DFT results

Nb3In in Pm-3n, Ga substituting for Nb, 1 in 24 / r²SCAN+SOC / density of states within about 0.4 eV of the Fermi level: 1.017 states/eV per atom
Mg2B in C2/m, (100) surface, 10.8 Å film / rMS-RPBEl / density of states within about 0.2 eV of the Fermi level: 0.293 states/eV per atom